Simulation summary

[transition-state theory on optB88-vdW//r2SCAN+rVV10] bare Ru(0001), bis(ethylcyclopentadienyl)ruthenium adsorbed on a full inhibitor layer of benzenethiol (bound by PhSH → C6H5S* + ½ H2; 1.9 per nm²), less one molecule per cell,, 1.57 nm² cell (remark: not checked against measurements; the inhibitors move aside, over an unknown barrier; with estimated vibrations): molecular desorption activation energy from the local Arrhenius slope at 250 °C = 2.10 eV, log10 k_des (k_des in s⁻¹) for desorption of the intact molecule at 150 °C = -6.5, log10 k_des (k_des in s⁻¹) for desorption of the intact molecule at 250 °C = -1.7, log10 k_des (k_des in s⁻¹) for desorption of the intact molecule at 350 °C = 1.5
[transition-state theory on rev-vdW-DF2//r2SCAN+rVV10] amorphous HfO2 with 6.7×10¹⁴ OH/cm², tris(cyclopentadienyl)lanthanum adsorbed on a full inhibitor layer of (dimethylamino)trimethylsilane (bound by SiMe3(NMe2) + H* → SiC3H9* + C2H7N; 2.5 per nm²), less one molecule per cell,, 1.19 nm² of surface per supercell (remark: not checked against measurements; one patch of a glass that a learned potential made; with estimated vibrations): molecular desorption activation energy from the local Arrhenius slope at 250 °C = 1.06 eV, log10 k_des (k_des in s⁻¹) for desorption of the intact molecule at 150 °C = 6.7, log10 k_des (k_des in s⁻¹) for desorption of the intact molecule at 250 °C = 9.2, log10 k_des (k_des in s⁻¹) for desorption of the intact molecule at 350 °C = 10.8
[transition-state theory on r2SCAN+rVV10] clean W(110) surface, MoF6 adsorbed on a full inhibitor layer of butanethiol (bound by BuSH → C4H9S* + ½ H2; 6.1 per nm²), 1.48 nm² of surface per supercell (remark: not checked against measurements; each molecule is taken to wait as the bound ion; the adsorbed precursor is ionized, so this holds only at about one per cell; with estimated vibrations): molecular desorption activation energy from the local Arrhenius slope at 400 °C = 1.52 eV, log10 of the frequency factor for molecular desorption in s⁻¹ at 400 °C = 15.3, log10 k_des (k_des in s⁻¹) for desorption of the intact molecule at 250 °C = 0.6, log10 k_des (k_des in s⁻¹) for desorption of the intact molecule at 400 °C = 3.9, log10 k_des (k_des in s⁻¹) for desorption of the intact molecule at 550 °C = 6.0
[transition-state theory on optB88-vdW//r2SCAN+rVV10] methylated amorphous SiO2 (a model of SiOCH), with 2.8 Si-CH3 and 1.4 OH per nm², carrying the product of O-H* + Ru(dmpd)2 → O-Ru(dmpd)* + Hdmpd, H2 adsorbed, 1.45 nm² of surface per supercell (remark: not checked against measurements; one patch of a glass that a learned potential made; the precursor's own reaction is doubtful; the slab may have a lower form): molecular desorption activation energy from the local Arrhenius slope at 250 °C = 0.40 eV, log10 k_des (k_des in s⁻¹) for desorption of the intact molecule at 150 °C = 10.6, log10 k_des (k_des in s⁻¹) for desorption of the intact molecule at 250 °C = 11.5, log10 k_des (k_des in s⁻¹) for desorption of the intact molecule at 350 °C = 12.1, log10 k_des (k_des in s⁻¹) for desorption of the intact molecule at 450 °C = 12.5
[transition-state theory on r2SCAN+rVV10] pristine TiN(100), MoO2Cl2 adsorbed on a full inhibitor layer of benzaldehyde (bound by benzaldehyde → benzaldehyde*; 2.2 per nm²), less one molecule per cell,, 1.78 nm² of surface per supercell (remark: not checked against measurements; with estimated vibrations): molecular desorption activation energy from the local Arrhenius slope at 400 °C = 4.67 eV, log10 of the frequency factor for molecular desorption in s⁻¹ at 400 °C = 19.1, log10 k_des (k_des in s⁻¹) for desorption of the intact molecule at 250 °C = -25.9, log10 k_des (k_des in s⁻¹) for desorption of the intact molecule at 400 °C = -15.8, log10 k_des (k_des in s⁻¹) for desorption of the intact molecule at 550 °C = -9.5